{"formula": "amorphous In-Ga-O with In:Ga = 2:1", "case": "Ga atom (bonded to 6 O; 3.69 Å from the defect) at interstitial H (charge +1; as a hydroxyl; nearest metals Ga at 2.5 Å, Ga at 2.6 Å, Ga at 2.6 Å, In at 2.8 Å and In at 2.9 Å)", "xc": "DFT (r2SCAN)", "remark": "not checked against measurements; a learned potential made the glass; without the cell's charged background, about 0.2 eV higher per unit of positive charge; with the core hole its sign may differ", "initial-state Ga 1s core-level shift (CLS) from the mean Ga binding energy in the defect-free film [eV]": -0.12, "Ga 1s binding energy shift in the initial-state approximation, relative to the same atom without the defect [eV]": 0.00}
{"formula": "baddeleyite (ZrO₂)", "case": "Hᵢ-Oᵢ associate, charge 0, spin 1/2, about C1 symmetry, nucleus: Zr with 7 O at 2.04 to 2.30 Å, 2.22 Å from the atom with the most spin", "xc": "PBEsol on HSE06 geometries", "remark": "this charge is never the stable one; the isotropic part lacks core polarization", "⁹¹Zr anisotropic hyperfine coupling constant b (A∥ = a + 2b) [MHz]": 0.39}
{"formula": "β-Si₃N₄", "case": "point defect Irᵢ, most favourable atomic arrangement for each defect charge", "xc": "DFT (r2SCAN)", "remark": "not checked against measurements", "V_rel (q = +1, EF = VBM) [Å³]": 3.5, "ΔV_rel (q = +1, EF = EC) [Å³]": 5.8}
{"formula": "aqueous-phase scission of the scandium–nitrogen bond in Sc(OH)₂(H₂O)-NHSc(OH)₂(H₂O) (a molecular model for ScN) by the F⁻ ion", "case": "3 extra explicit H2O, [etchant] = 1 M, incoming ligand coordinates to the metal first", "xc": "LC-ωPBE-D3(BJ)/SMD//B3LYP-D4", "remark": "this method missed its lab check; the metal has fewer neighbors than in many solids, so may react far more easily than its film; the metal may hold too few waters; ωB97M-V's barriers on metals are below measured ones; forms with a further bridge, which can be much lower, were left out", "Gibbs free energy of activation ΔG‡ at 25 °C for the greatest climb from the reactants or any previously reached minimum [kJ/mol]": 45.7, "log₁₀(k_TST/s⁻¹) per bond (25 °C, [etchant] = 1 M)": 4.8}
{"formula": "gallium nitride GaN", "case": "As_{N}-V_{Ga} associate, charge -2, spin 1/2, about Cs symmetry, nucleus: Ga with 4 N at 1.87 to 1.98 Å, 3.09 Å from the atom with the most spin, mean of 3 alike", "xc": "hybrid DFT (HSE06)", "remark": "the isotropic part lacks core polarization", "⁶⁹Ga principal hyperfine coupling constant (smallest in magnitude) [MHz]": -17.8, "middle principal value of A(⁶⁹Ga) by magnitude [MHz]": -18.8, "⁶⁹Ga principal hyperfine coupling constant (largest in magnitude) [MHz]": -19.2}
{"formula": "adsorbed Ni monomer on clean NiSi(010) (Miller indices referred to the Pnma cell with shortest edge b)", "xc": "transition-state theory on r²SCAN+rVV10", "remark": "this method missed its lab check on barriers; the thin slab distorts; the surface is metastable, as it has a lower form", "hopping rate per path in the second easiest direction at 25 °C [s⁻¹]": 3.8e-27, "hopping rate per path in the second easiest direction at 100 °C [s⁻¹]": 3e-19, "hopping rate per path in the second easiest direction at 250 °C [s⁻¹]": 3.1e-10, "hopping rate per path in the second easiest direction at 400 °C [s⁻¹]": 3e-05}
{"formula": "a-In–Ga–Zn–O with cation ratio In:Ga:Zn = 1:1:2", "case": "Ga atom (with a share of the trapped electrons; neighbours O at 1.88, 1.90 and 1.91 Å; nearest metal Zn at 2.68 Å; 1.43 Å from the defect) at an O vacancy (charge 0; the missing O was bonded to 1 Ga and 3 Zn; nearest metals Ga at 1.4 Å, Zn at 1.7 Å, Zn at 2.0 Å, Zn at 2.2 Å and In at 2.9 Å)", "xc": "HSE06 on r²SCAN geometries", "remark": "such values missed their lab check; a learned potential made the glass", "⁷¹Ga quadrupolar coupling constant C_Q [MHz]": 11.6, "quadrupolar asymmetry": 0.17}
{"formula": "melt-quenched amorphous InGaZnO₄ (quench rate 3 K/ps)", "case": "O atom (bonded to 1 In, 1 Ga and 2 Zn; 2.77 Å from the defect) at an O vacancy (charge 0; the missing O was bonded to 3 Ga; nearest metals Ga at 1.7 Å, Ga at 1.9 Å, Ga at 2.4 Å, Ga at 2.8 Å and Zn at 3.3 Å)", "xc": "LAK on r²SCAN geometries", "remark": "such values missed their lab check; a learned potential made the glass", "¹⁷O NMR quadrupolar coupling parameter C_Q [MHz]": -3.82}
{"formula": "W", "sg": "Im-3m", "case": "Ca on W's site at the coherent twin boundary on (112)", "xc": "PBEsol on r²SCAN geometries", "remark": "not checked against measurements; the reference site may not be converged", "ΔE_seg (site adjacent to the fault plane, nearest position, negative = segregation favored) [eV]": -0.085, "ΔE_seg (most favorable site near the fault, negative = segregation favored) [eV]": -0.214}
{"formula": "reaction Mo(N(CH3)2)3N* + H* → Mo(N(CH3)2)2N* + HN(CH3)2* on Mo/N-terminated β-Mo2N(001)", "xc": "harmonic transition-state theory on r²SCAN+rVV10//rev-vdW-DF2", "remark": "the same calculation in rev-vdW-DF2 missed its lab check on barriers", "log₁₀(k1/s⁻¹), forward step, per site with θ = 1 for each adsorbed reactant, T = 200 °C": -4.4, "log₁₀(k1/s⁻¹), forward step, per site with θ = 1 for each adsorbed reactant, T = 300 °C": -1.3, "log₁₀(k1/s⁻¹), forward step, per site with θ = 1 for each adsorbed reactant, T = 400 °C": 0.8, "log10 of the reverse reaction rate per site in s⁻¹ at unit coverages and 300 °C": -0.5}
{"formula": "SiO₂(101) (α-cristobalite, single SiOH: 4.9 nm⁻²)", "case": "C atom (in C6H17HfN2Se; bonded to 2 H, N and C; one of 2 alike) of the adsorbed product of the step O-Hf(NEtMe)3* + H2Se → O-Hf(NEtMe)2(SeH)* + HNEtMe (earlier: Hf(NEtMe)4 binds at O-H and loses NEtMe as HNEtMe), surface coverage 0.61 nm⁻²", "xc": "r²SCAN ΔSCF on r²SCAN+rVV10 geometries", "remark": "its lab check passed, but had no case like this; the product may have lower forms", "BE(C 1s) relative to E_vac of the surface prior to adsorption (single-line experimental calibration) [eV]": 290.55}
{"formula": "interstitial O₂ molecule in a-InGaZnO of composition In:Ga:Zn = 3:1:1", "case": "charge -2, as a peroxide ion, with O bonded to Ga at 1.95 Å, In at 2.26 Å, and O bonded to Ga at 2.07 Å, In at 2.22 Å", "xc": "DFT (r2SCAN)", "remark": "a learned potential made the glass", "O–O bond length [angstrom]": 1.465, "harmonic frequency of the defect's highest localized mode with the host clamped [cm-1]": 898, "average partial charge of that oxygen from Bader analysis [e]": -0.71}
{"formula": "a free-standing (101) film of 6 cation layers cut from polar orthorhombic (Pca21) HfO2", "case": "polar axis c, bare", "xc": "PBEsol on r²SCAN+rVV10 geometries", "remark": "not checked against measurements; it may have no barrier to the lower form; only metastable", "vacuum level step across the film (positive-polarization side minus negative-polarization side) [eV]": -1.91}
{"formula": "two-atom system of uncharged He and Si in free space", "case": "zero of energy at infinitely separated atoms, lowest electronic state obtained", "xc": "scalar-relativistic LDA", "remark": "not checked against measurements", "E_int at R = 2 Å [eV]": -0.002, "E_int at R = 2.2 Å [eV]": -0.057, "E_int at R = 2.4 Å [eV]": -0.070, "E_int at R = 2.6 Å [eV]": -0.064}
{"formula": "1.3×10²¹ cm⁻³ N-doped SiC (polytype 4H, P63mc, C-site dopant fraction 2.78%)", "case": "neutral dopant in a periodic supercell, hexagonal site with 4 Si neighbors, undoped r2SCAN lattice parameters, 3m site symmetry, without SOC", "xc": "LAK on r²SCAN geometries", "remark": "not checked against measurements; another form is close in energy, and other methods may prefer it", "zone-folding-corrected Fermi velocity ratio vF(doped)/vF(undoped band)": 0.96, "fraction of spectral weight remaining in the unfolded band at the Fermi surface (FS) [%]": 91, "fraction of the band's weight on nitrogen at the Fermi surface [%]": 2.5, "pre-doping band weight on the replaced atom at EF [%]": 0.7}
{"formula": "otherwise clean AlN(11-20) surface", "case": "reaction NH3(g) + H* → NH2* + H2(g) (exchange with a surface group; the molecule's H atom bonds to the surface group's H atom, and the rest of the molecule stays on the surface) at a surface Al atom, 1.07 nm² surface cell", "xc": "HSE06-D3(BJ)//r²SCAN+rVV10", "remark": "not checked against measurements; a higher saddle may lie on the way; the barrier may be largely the molecule's release from another site", "activation energy with respect to the adsorbed reactant [eV]": 1.82, "relative energy of the transition state (zero = separated reactants) [eV]": -0.37, "energy barrier of the reverse surface reaction, from adsorbed products [eV]": 0.62}
{"formula": "a-In–Ga–Zn–O with cation ratio In:Ga:Zn = 2:1:1", "case": "O atom (bonded to 1 In, 1 Ga and 1 Zn at 1.82 to 2.11 Å), pristine structure from quench run 1", "xc": "HSE06 on r²SCAN geometries", "remark": "such values missed their lab check; a learned potential made the glass", "¹⁷O NMR quadrupolar coupling parameter C_Q [MHz]": 2.35}
{"formula": "CH₂CHCH adsorbed on Rh(111) with an O precoverage of 9.9 nm⁻²", "case": "surface cell area 1.01 nm²", "xc": "RPBE//rev-vdW-DF2", "remark": "the same calculation in rev-vdW-DF2 missed its lab check on clean surfaces; the layer rearranges into a higher form than its reference, and a lower one may exist; the search may have missed a lower arrangement of the layer", "E_f (vs. CH₄(g), H₂(g)) [eV]": 5.05, "adsorption energy difference from the bare surface (positive if weaker) [eV]": 1.56}
{"formula": "gas-phase dissociative ionization e⁻ + Ru(dmbd)(CO)2 → Ru(dmbd)(CO)⁺ + CO + 2 e⁻", "case": "dmbd: 2,3-dimethylbutadiene", "xc": "B2GP-PLYP-D3(BJ)//ωB97X-D3(BJ)", "remark": "not checked against measurements", "thermodynamic threshold (T = 0 K) [eV]": 8.97}
{"formula": "YAl3N4", "sg": "Cm", "case": "C on Al's site, an ordered alloy, on the 2a site with 4 N neighbours at a mean 1.96 Å", "xc": "DD-RSH-CAM", "remark": "a further charge may be stable; this method missed its lab check", "highest stable charge q [e]": 1, "minimum stable charge state [e]": -1}
{"formula": "Ir(111) with one top-layer Ir atom replaced by S", "case": "structural relaxation displaces sulfur from the site", "xc": "rev-vdW-DF2", "height h of S above the top atoms of the bare surface [angstrom]": 1.39, "off-site displacement of S [angstrom]": 1.90, "d_min(S–Ir) [angstrom]": 2.24, "net Bader charge of S [e]": -0.17, "greatest distance moved by a host atom [angstrom]": 0.09}
{"formula": "gaseous NiBr(NH2)", "case": "name: amidobromonickel", "xc": "PBE0-D3(BJ)//ωB97X-D3(BJ)", "remark": "not checked against measurements; a ground state's spin is unsure", "IP_ad [eV]": 9.28}
{"formula": "gas-phase ion-pair formation e⁻ + GeF4(PMe3) → GeF4⁻ + PMe3⁺ + e⁻", "xc": "PBE0-D3(BJ)//ωB97X-D3(BJ)", "remark": "not checked against measurements", "thermodynamic threshold (T = 0 K) [eV]": 7.03}
{"formula": "two-atom system of uncharged Si and Ta in free space", "case": "energies in the center-of-mass system, collision at zero impact parameter, lowest state found", "xc": "scalar-relativistic ωB97M-V", "remark": "not checked against measurements; lacks spin-orbit coupling, which matters here", "distance of closest approach at 1 eV [angstrom]": 1.776, "distance of closest approach at 3 eV [angstrom]": 1.695, "distance of closest approach at 10 eV [angstrom]": 1.528, "distance of closest approach at 30 eV [angstrom]": 1.303, "distance of closest approach at 100 eV [angstrom]": 1.037}